{"formula": "β-Si3N4(0001) surface terminated with 6.0 OH and 6.0 NH per nm²", "case": "band of the symmetric Hf-Cl stretch of Cl bonded to Hf (one mode per cell) at the reacting site after the step O-H* + HfCl4 → O-HfCl3* + HCl, 1.5 nm² per periodic cell", "xc": "HSE06-D3(BJ)", "remark": "the product may have lower forms", "mean length of the stretching bonds [Å]": 2.320}
{"formula": "a-InGaZnO4 (6.9 OH/nm²)", "case": "band of the O-H stretch of OH bonded to Ga (one mode per cell) at the reacting site before the step O-SnMe3* + H2O → O-SnMe2(OH)* + CH4 (earlier: SnMe4 binds at O-H and loses Me as CH4), 1.2 nm² per periodic cell", "xc": "r2SCAN+rVV10", "remark": "one small patch, and a learned potential made the glass", "mean length of the stretching bonds [Å]": 0.961, "Cartesian force constant between the bond's two atoms (along the bond) [eV/Å²]": 50.2}